{"formula": "ZrPtS2Te2", "sg": "Cm", "xc": "GGA-PBEsol", "mean bond length between the Zr site and its 6 nearest neighbours [Å]": 2.725}
{"formula": "Zr3SiO8", "sg": "P2/m", "xc": "GGA-PBE", "mean bond length between the Zr site and its 6 nearest neighbours [Å]": 2.104}
{"formula": "ordered Hf0.25Zr0.75O2", "sg": "C2/m", "xc": "GGA-PBE", "mean bond length between the Zr site and its 6 nearest neighbours [Å]": 2.111}
{"formula": "Zr2GeSiO8", "sg": "C2/m", "xc": "r²SCAN", "mean bond length between the Zr site and its 6 nearest neighbours [Å]": 2.080}
{"formula": "Zr6C5N", "sg": "C2/m", "xc": "DFT-LDA", "mean bond length between the Zr site and its 6 nearest neighbours [Å]": 2.312}
{"formula": "Zr5Nb2N7", "sg": "C2/m", "xc": "GGA-PBE", "mean bond length between the Zr site and its 6 nearest neighbours [Å]": 2.276}
{"formula": "ZrSn3S6Se2", "sg": "Cm", "xc": "GGA-PBEsol", "mean bond length between the Zr site and its 6 nearest neighbours [Å]": 2.599}
{"formula": "Zr3GeO8", "sg": "C2/m", "xc": "GGA-PBE", "mean bond length between the Zr site and its 6 nearest neighbours [Å]": 2.112}